reaction Ir(MeCp)(cod)* + O* → Ir(cyclo[C(CH2)CHCHCHCH])(cod)* + OH* on Ir(211), cod: 1,5-cyclooctadiene by rev-vdW-DF2 (remark: this method puts whole depositions too far uphill) -> ΔE of reaction with adsorbates at infinite separation -0.72 eV
HfO2 (Pca21), N on O's site, in its lowest form at each charge by DFT-r2SCAN (remark: not checked against measurements) -> (1+/0) CTL above the VBM 0.81 eV, dε(+1/0)/dP, referenced to the VBM -18 meV/GPa, shift per unit pressure of the (+1/0) trap depth measured from the conduction band edge, E_C − E_T 29 meV/GPa